Simulation summary

With r²SCAN+rVV10//rev-vdW-DF2, we obtain for AsI3 in solid form (crystalline molecular solid, R-3 symmetry, primitive-cell Z = 2) (remark: the same calculation in rev-vdW-DF2 missed its lab check on differences between like compounds; melting and decomposition are ignored; the crystal's bond lengths may be wrong, to judge by measurements; the molecule's bonding changes as it leaves the crystal; the crystal's vibrations may need more k-points) a log₁₀(P_sat/Pa) at 25 °C of -1.1, a log₁₀(P_sat/Pa) at 150 °C of 3.5, a log₁₀(P_sat/Pa) at 200 °C of 4.7, a log₁₀(P_sat/Pa) at 250 °C of 5.6 and an equilibrium sublimation temperature at p = 1 Torr of 375 K.
With r²SCAN-D4//rev-vdW-DF2, we obtain for solid Hf(C5H5)2(CH3Se)2 (CH3Se has SMILES C[Se-]) (molecular crystal, space group P41212, 4 formula units per primitive cell) (remark: the same calculation in rev-vdW-DF2 missed its lab check on differences between like compounds; melting and decomposition are ignored; this method overstates metal-organics' vapor pressures, on average over tenfold) a log₁₀(P_sat/Pa) at 25 °C of -2.8, a log₁₀(P_sat/Pa) at 150 °C of 2.7, a log₁₀(P_sat/Pa) at 200 °C of 4.1, a log₁₀(P_sat/Pa) at 250 °C of 5.1 and an equilibrium sublimation temperature at p = 1 Torr of 405 K.
Calculations on SiBr4 in solid form (molecular crystal, space group Pa-3, 8 formula units per primitive cell) with r²SCAN-D4//rev-vdW-DF2 (remark: the same calculation in rev-vdW-DF2 missed its lab check on differences between like compounds; melting and decomposition are ignored) yield a log₁₀(P_sat/Pa) at -50 °C of 2.1, a log₁₀(P_sat/Pa) at 0 °C of 4.2, a log₁₀(P_sat/Pa) at 25 °C of 4.9, a log₁₀(P_sat/Pa) at 50 °C of 5.6 and an equilibrium sublimation temperature at p = 1 Torr of 224 K.
With r²SCAN+rVV10//rev-vdW-DF2, we obtain for solid Cu2(C10H21N2)2 (C10H21N2 has SMILES CCC(C)N=C(C)[N-]C(C)CC) (crystalline molecular solid, C2/c, 2 formula units per primitive unit cell, crystallographic disorder removed in the model) (remark: the same calculation in rev-vdW-DF2 missed its lab check on differences between like compounds; melting and decomposition are ignored; the crystal's structure is less sure, from a coarse mesh; a very soft mode may overstate the entropy and pressure) a log₁₀(P_sat/Pa) at 25 °C of -6.8, a log₁₀(P_sat/Pa) at 125 °C of -0.5, a log₁₀(P_sat/Pa) at 175 °C of 1.5, a log₁₀(P_sat/Pa) at 225 °C of 3.2 and an equilibrium sublimation temperature at p = 1 Torr of 465 K.
With rev-vdW-DF2, we obtain for solid Al(C2H6Se)Cl3 (C2H6Se has SMILES C[Se]C) (molecular crystal, space group Pbcm, 4 formula units per primitive cell) (remark: this method missed its lab check on differences between like compounds; melting and decomposition are ignored; this method overstates metal-organics' vapor pressures, on average over tenfold; this functional's sublimation energies depend on the pseudopotentials) a log₁₀(P_sat/Pa) at 25 °C of -0.2, a log₁₀(P_sat/Pa) at 75 °C of 2.1, a log₁₀(P_sat/Pa) at 125 °C of 3.8 and an equilibrium sublimation temperature at p = 1 Torr of 349 K.
Calculations on Nb2Br10 in solid form (molecular crystal, space group P-1, Z = 1 in the primitive cell) with r²SCAN-D4//rev-vdW-DF2 (remark: the same calculation in rev-vdW-DF2 missed its lab check on differences between like compounds; melting and decomposition are ignored) yield a log₁₀(P_sat/Pa) at 25 °C of 1.5, a log₁₀(P_sat/Pa) at 75 °C of 3.4, a log₁₀(P_sat/Pa) at 125 °C of 4.9, a log₁₀(P_sat/Pa) at 175 °C of 6.0 and an equilibrium sublimation temperature at p = 1 Torr of 313 K.
With PBE0-D4//rev-vdW-DF2, we obtain for solid Sn(tBu)2(C5H4NSe)2 (C5H4NSe has SMILES [Se-]c1ccccn1) (molecular crystal, space group C2, 1 formula unit per primitive cell) (remark: the same calculation in rev-vdW-DF2 missed its lab check on differences between like compounds; melting and decomposition are ignored; this method overstates metal-organics' vapor pressures, on average over tenfold) a log₁₀(P_sat/Pa) at 25 °C of -6.7, a log₁₀(P_sat/Pa) at 175 °C of 1.1, a log₁₀(P_sat/Pa) at 225 °C of 2.7, a log₁₀(P_sat/Pa) at 275 °C of 4.0 and an equilibrium sublimation temperature at p = 1 Torr of 478 K.
With r²SCAN+rVV10//rev-vdW-DF2, we obtain for solid Mo(C5H4tBu)2Br2 (crystal of discrete molecules, P21212, 2 f.u. per primitive cell) (remark: the same calculation in rev-vdW-DF2 missed its lab check on differences between like compounds; melting and decomposition are ignored) a log₁₀(P_sat/Pa) at 25 °C of -11.1, a log₁₀(P_sat/Pa) at 225 °C of -0.1, a log₁₀(P_sat/Pa) at 275 °C of 1.4, a log₁₀(P_sat/Pa) at 325 °C of 2.6 and an equilibrium sublimation temperature at p = 1 Torr of 576 K.
With r²SCAN-D4//rev-vdW-DF2, we obtain for solid Ni(C6H9O2)2 (C6H9O2 has SMILES CC(=O)C(C)=C(C)[O-]) (molecular crystal, space group P-1, Z = 1 in the primitive cell) (remark: the same calculation in rev-vdW-DF2 missed its lab check on differences between like compounds; melting and decomposition are ignored; this method overstates metal-organics' vapor pressures, on average over tenfold; a free molecule has an imaginary mode) a log₁₀(P_sat/Pa) at 25 °C of -5.1, a log₁₀(P_sat/Pa) at 125 °C of 0.5, a log₁₀(P_sat/Pa) at 175 °C of 2.4, a log₁₀(P_sat/Pa) at 225 °C of 3.9 and an equilibrium sublimation temperature at p = 1 Torr of 440 K.
With PBE0-D4//rev-vdW-DF2, we obtain for solid Sn(tBu)Cl3 (crystalline molecular solid, P21/m symmetry, primitive-cell Z = 2) (remark: the same calculation in rev-vdW-DF2 missed its lab check on differences between like compounds; melting and decomposition are ignored; this method overstates metal-organics' vapor pressures, on average over tenfold) a log₁₀(P_sat/Pa) at 25 °C of 2.0, a log₁₀(P_sat/Pa) at 75 °C of 3.9, a log₁₀(P_sat/Pa) at 125 °C of 5.3 and an equilibrium sublimation temperature at p = 1 Torr of 300 K.
With PBE0-D4//rev-vdW-DF2, we obtain for Co(CH3COCHCOCH3)3 in solid form (crystalline molecular solid, P21/c symmetry, primitive-cell Z = 4) (remark: the same calculation in rev-vdW-DF2 missed its lab check on differences between like compounds; melting and decomposition are ignored; this method overstates metal-organics' vapor pressures, on average over tenfold) a log₁₀(P_sat/Pa) at 25 °C of -2.3, a log₁₀(P_sat/Pa) at 100 °C of 2.1, a log₁₀(P_sat/Pa) at 150 °C of 4.1, a log₁₀(P_sat/Pa) at 200 °C of 5.6 and an equilibrium sublimation temperature at p = 1 Torr of 375 K.
Calculations on solid Ga(C4H11N)(Me)Cl2 (C4H11N has SMILES CC(C)(C)N) (molecular crystal, space group P212121, 4 formula units per primitive cell, hypothetical packing copied from the Al analogue) with rev-vdW-DF2 (remark: this method missed its lab check on differences between like compounds; melting and decomposition are ignored; this method overstates metal-organics' vapor pressures, on average over tenfold; this functional's sublimation energies depend on the pseudopotentials) yield a log₁₀(P_sat/Pa) at 25 °C of -3.4, a log₁₀(P_sat/Pa) at 100 °C of 0.5, a log₁₀(P_sat/Pa) at 150 °C of 2.4, a log₁₀(P_sat/Pa) at 200 °C of 3.8 and an equilibrium sublimation temperature at p = 1 Torr of 416 K.
Calculations on Ta2I10 in solid form (molecular crystal, SG P-1, 1 f.u./primitive cell, hypothetical structure modeled on the Nb analog) with r²SCAN+rVV10//rev-vdW-DF2 (remark: the same calculation in rev-vdW-DF2 missed its lab check on differences between like compounds; melting and decomposition are ignored; the crystal's vibrations may need more k-points) yield a log₁₀(P_sat/Pa) at 25 °C of -5.6, a log₁₀(P_sat/Pa) at 225 °C of 2.8, a log₁₀(P_sat/Pa) at 275 °C of 3.9, a log₁₀(P_sat/Pa) at 325 °C of 4.8 and an equilibrium sublimation temperature at p = 1 Torr of 473 K.
With PBE0-D4//rev-vdW-DF2, we obtain for W2(O2CCF3)4 in solid form (molecules joined by long bonds, space group P-1, 1 formula unit per primitive cell, hypothetical packing copied from the Mo analogue) (remark: the same calculation in rev-vdW-DF2 missed its lab check on differences between like compounds; melting and decomposition are ignored; this method overstates metal-organics' vapor pressures, on average over tenfold; a very soft mode may overstate the entropy and pressure) a log₁₀(P_sat/Pa) at 25 °C of -2.7, a log₁₀(P_sat/Pa) at 50 °C of -1.0, a log₁₀(P_sat/Pa) at 100 °C of 1.6, a log₁₀(P_sat/Pa) at 150 °C of 3.6 and an equilibrium sublimation temperature at p = 1 Torr of 384 K.
With rev-vdW-DF2, we obtain for solid Li8(OtBu)8 (molecular crystal, space group I-4, Z = 1 in the primitive cell) (remark: this method missed its lab check on differences between like compounds; melting and decomposition are ignored; this method overstates metal-organics' vapor pressures, on average over tenfold; the crystal's structure is less sure, from a coarse mesh; this functional's sublimation energies depend on the pseudopotentials) a log₁₀(P_sat/Pa) at 25 °C of -10.7, a log₁₀(P_sat/Pa) at 200 °C of 0.4, a log₁₀(P_sat/Pa) at 250 °C of 2.2, a log₁₀(P_sat/Pa) at 300 °C of 3.7 and an equilibrium sublimation temperature at p = 1 Torr of 520 K.
Calculations on solid V(acac)2O (crystalline molecular solid, P-1 symmetry, primitive-cell Z = 2) with PBE0-D4//rev-vdW-DF2 (remark: the same calculation in rev-vdW-DF2 missed its lab check on differences between like compounds; melting and decomposition are ignored; this method overstates metal-organics' vapor pressures, on average over tenfold) yield a log₁₀(P_sat/Pa) at 25 °C of -4.2, a log₁₀(P_sat/Pa) at 125 °C of 1.3, a log₁₀(P_sat/Pa) at 175 °C of 3.2, a log₁₀(P_sat/Pa) at 225 °C of 4.6 and an equilibrium sublimation temperature at p = 1 Torr of 418 K.
Calculations on solid Ga(C4H10NO)(Me)2 (C4H10NO has SMILES CNCCC[O-]) (molecular crystal, space group P21, 2 formula units per primitive cell) with r²SCAN+rVV10//rev-vdW-DF2 (remark: the same calculation in rev-vdW-DF2 missed its lab check on differences between like compounds; melting and decomposition are ignored) yield a log₁₀(P_sat/Pa) at 25 °C of -4.1, a log₁₀(P_sat/Pa) at 100 °C of 0.0, a log₁₀(P_sat/Pa) at 150 °C of 1.9, a log₁₀(P_sat/Pa) at 200 °C of 3.4 and an equilibrium sublimation temperature at p = 1 Torr of 430 K.
With r²SCAN-D4//rev-vdW-DF2, we obtain for solid Sc(hfac)3 (hypothetical P-3 molecular crystal with 6 formula units in the primitive cell, packing taken from the Mo analog) (remark: the same calculation in rev-vdW-DF2 missed its lab check on differences between like compounds; melting and decomposition are ignored; this method overstates metal-organics' vapor pressures, on average over tenfold; a very soft mode may overstate the entropy and pressure) a log₁₀(P_sat/Pa) at 0 °C of -1.4, a log₁₀(P_sat/Pa) at 25 °C of 0.6, a log₁₀(P_sat/Pa) at 50 °C of 2.3, a log₁₀(P_sat/Pa) at 100 °C of 5.0 and an equilibrium sublimation temperature at p = 1 Torr of 320 K.
With r²SCAN+rVV10//rev-vdW-DF2, we obtain for solid C8H12Si (SMILES C=C[Si](C=C)(C=C)C=C) (molecular crystal, space group Pbca, Z = 8) (remark: the same calculation in rev-vdW-DF2 missed its lab check on differences between like compounds; melting and decomposition are ignored) a log₁₀(P_sat/Pa) at -75 °C of -1.7, a log₁₀(P_sat/Pa) at -25 °C of 1.8, a log₁₀(P_sat/Pa) at 25 °C of 4.2 and an equilibrium sublimation temperature at p = 1 Torr of 253 K.
With rev-vdW-DF2, we obtain for solid W(C5H5)(CF3)(CO)3 (CF3 has SMILES F[C-](F)F) (molecular crystal, space group P1, 1 formula unit per primitive cell, hypothetical packing copied from the Mo analogue) (remark: this method missed its lab check on differences between like compounds; melting and decomposition are ignored; this method overstates metal-organics' vapor pressures, on average over tenfold; this functional's sublimation energies depend on the pseudopotentials) a log₁₀(P_sat/Pa) at 25 °C of -0.7, a log₁₀(P_sat/Pa) at 50 °C of 0.5, a log₁₀(P_sat/Pa) at 100 °C of 2.6, a log₁₀(P_sat/Pa) at 150 °C of 4.1 and an equilibrium sublimation temperature at p = 1 Torr of 361 K.
Calculations on solid Al2(C2H7N2)2(Me)4 (C2H7N2 has SMILES CN(C)[NH-]) (molecular crystal, space group P-1, 1 formula unit per primitive cell, hypothetical packing copied from the Ga analogue) with r²SCAN+rVV10//rev-vdW-DF2 (remark: the same calculation in rev-vdW-DF2 missed its lab check on differences between like compounds; melting and decomposition are ignored; a very soft mode may overstate the entropy and pressure) yield a log₁₀(P_sat/Pa) at 25 °C of -0.9, a log₁₀(P_sat/Pa) at 75 °C of 1.7, a log₁₀(P_sat/Pa) at 125 °C of 3.6 and an equilibrium sublimation temperature at p = 1 Torr of 358 K.
With r²SCAN-D4//rev-vdW-DF2, we obtain for solid In(C5H10NOS)3 (C5H10NOS has SMILES CCN(CC)C(=O)[S-]) (crystalline molecular solid, P-1 symmetry, primitive-cell Z = 2) (remark: the same calculation in rev-vdW-DF2 missed its lab check on differences between like compounds; melting and decomposition are ignored; this method overstates metal-organics' vapor pressures, on average over tenfold; a very soft mode may overstate the entropy and pressure) a log₁₀(P_sat/Pa) at 25 °C of -7.4, a log₁₀(P_sat/Pa) at 175 °C of 2.3, a log₁₀(P_sat/Pa) at 225 °C of 4.2, a log₁₀(P_sat/Pa) at 275 °C of 5.7 and an equilibrium sublimation temperature at p = 1 Torr of 445 K.
With rev-vdW-DF2, we obtain for solid C4H14N2Si2 (SMILES CN(C)N1[SiH2]CC[SiH2]1) (crystalline molecular solid, P21/c symmetry, primitive-cell Z = 4) (remark: this method missed its lab check on differences between like compounds; melting and decomposition are ignored; this functional's sublimation energies depend on the pseudopotentials) a log₁₀(P_sat/Pa) at -50 °C of -1.2, a log₁₀(P_sat/Pa) at 0 °C of 1.9, a log₁₀(P_sat/Pa) at 25 °C of 3.1, a log₁₀(P_sat/Pa) at 50 °C of 4.1 and an equilibrium sublimation temperature at p = 1 Torr of 277 K.
Calculations on solid Cu(acac)2 (molecular crystal, space group P21/c, 2 formula units per primitive cell) with PBE0-D4//rev-vdW-DF2 (remark: the same calculation in rev-vdW-DF2 missed its lab check on differences between like compounds; melting and decomposition are ignored; this method overstates metal-organics' vapor pressures, on average over tenfold; a very soft mode may overstate the entropy and pressure) yield a log₁₀(P_sat/Pa) at 25 °C of -3.9, a log₁₀(P_sat/Pa) at 100 °C of 0.4, a log₁₀(P_sat/Pa) at 150 °C of 2.4, a log₁₀(P_sat/Pa) at 200 °C of 3.9 and an equilibrium sublimation temperature at p = 1 Torr of 416 K.
With rev-vdW-DF2, we obtain for SbI3 in solid form (crystalline molecular solid, R-3 symmetry, primitive-cell Z = 2) (remark: this method missed its lab check on differences between like compounds; melting and decomposition are ignored; the crystal's bond lengths may be wrong, to judge by measurements; the molecule's bonding changes as it leaves the crystal; this functional's sublimation energies depend on the pseudopotentials) a log₁₀(P_sat/Pa) at 25 °C of -6.8, a log₁₀(P_sat/Pa) at 200 °C of 1.0, a log₁₀(P_sat/Pa) at 250 °C of 2.3, a log₁₀(P_sat/Pa) at 300 °C of 3.3 and an equilibrium sublimation temperature at p = 1 Torr of 516 K.
With r²SCAN+rVV10//rev-vdW-DF2, we obtain for solid ZnCl2 (framework structure, space group P21/c, 12 formula units per primitive cell) (remark: the same calculation in rev-vdW-DF2 missed its lab check on differences between like compounds; melting and decomposition are ignored) a log₁₀(P_sat/Pa) at 25 °C of -13.1, a log₁₀(P_sat/Pa) at 250 °C of -1.7, a log₁₀(P_sat/Pa) at 300 °C of -0.4, a log₁₀(P_sat/Pa) at 350 °C of 0.7 and an equilibrium sublimation temperature at p = 1 Torr of 704 K.
With rev-vdW-DF2, we obtain for solid C4H16B2N2 (SMILES C[N+]1(C)[BH2-][N+](C)(C)[BH2-]1) (molecular crystal, space group P-1, 1 formula unit per primitive cell) (remark: this method missed its lab check on differences between like compounds; melting and decomposition are ignored; this functional's sublimation energies depend on the pseudopotentials) a log₁₀(P_sat/Pa) at -25 °C of 0.1, a log₁₀(P_sat/Pa) at 25 °C of 2.5, a log₁₀(P_sat/Pa) at 75 °C of 4.2 and an equilibrium sublimation temperature at p = 1 Torr of 289 K.
Calculations on solid Cu(C9H15N2)2 (C9H15N2 has SMILES CCN=C(C)C=C1CCC[N-]1) (molecular crystal, space group C2/c, 2 formula units per primitive cell) with PBE0-D4//rev-vdW-DF2 (remark: the same calculation in rev-vdW-DF2 missed its lab check on differences between like compounds; melting and decomposition are ignored; this method overstates metal-organics' vapor pressures, on average over tenfold) yield a log₁₀(P_sat/Pa) at 25 °C of -2.2, a log₁₀(P_sat/Pa) at 125 °C of 3.0, a log₁₀(P_sat/Pa) at 175 °C of 4.7, a log₁₀(P_sat/Pa) at 225 °C of 6.0 and an equilibrium sublimation temperature at p = 1 Torr of 377 K.
Calculations on solid In(acac)(Me)2 (crystalline molecular solid, P-1 symmetry, primitive-cell Z = 2) with r²SCAN-D4//rev-vdW-DF2 (remark: the same calculation in rev-vdW-DF2 missed its lab check on differences between like compounds; melting and decomposition are ignored; this method overstates metal-organics' vapor pressures, on average over tenfold) yield a log₁₀(P_sat/Pa) at 0 °C of -0.8, a log₁₀(P_sat/Pa) at 25 °C of 0.7, a log₁₀(P_sat/Pa) at 50 °C of 1.9, a log₁₀(P_sat/Pa) at 100 °C of 3.8 and an equilibrium sublimation temperature at p = 1 Torr of 328 K.
Calculations on solid Ta(C9H20N3)(NMe2)4 (C9H20N3 has SMILES CCN=C([N-]C(C)(C)C)N(C)C) (molecular crystal, space group P21/c, 4 formula units per primitive cell) with r²SCAN+rVV10//rev-vdW-DF2 (remark: the same calculation in rev-vdW-DF2 missed its lab check on differences between like compounds; melting and decomposition are ignored) yield a log₁₀(P_sat/Pa) at 25 °C of -5.9, a log₁₀(P_sat/Pa) at 125 °C of -0.3, a log₁₀(P_sat/Pa) at 175 °C of 1.6, a log₁₀(P_sat/Pa) at 225 °C of 3.1 and an equilibrium sublimation temperature at p = 1 Torr of 464 K.
With rev-vdW-DF2, we obtain for solid Mo(C5H12N2S)(CO)5 (C5H12N2S has SMILES CN(C)C(=S)N(C)C) (crystalline molecular solid, P21/c symmetry, primitive-cell Z = 4) (remark: this method missed its lab check on differences between like compounds; melting and decomposition are ignored; this method overstates metal-organics' vapor pressures, on average over tenfold; this functional's sublimation energies depend on the pseudopotentials) a log₁₀(P_sat/Pa) at 25 °C of -3.5, a log₁₀(P_sat/Pa) at 75 °C of -0.3, a log₁₀(P_sat/Pa) at 125 °C of 2.0, a log₁₀(P_sat/Pa) at 175 °C of 3.8 and an equilibrium sublimation temperature at p = 1 Torr of 401 K.
Calculations on solid Hf(C11H19O2)4 (C11H19O2 has SMILES CC(C)C(=O)C=C([O-])CC(C)(C)C) (crystalline molecular solid, C2/c symmetry, primitive-cell Z = 2) with rev-vdW-DF2 (remark: this method missed its lab check on differences between like compounds; melting and decomposition are ignored; this method overstates metal-organics' vapor pressures, on average over tenfold; a very soft mode may overstate the entropy and pressure; this functional's sublimation energies depend on the pseudopotentials) yield a log₁₀(P_sat/Pa) at 25 °C of -12.9, a log₁₀(P_sat/Pa) at 200 °C of 0.0, a log₁₀(P_sat/Pa) at 250 °C of 2.1, a log₁₀(P_sat/Pa) at 300 °C of 3.8 and an equilibrium sublimation temperature at p = 1 Torr of 525 K.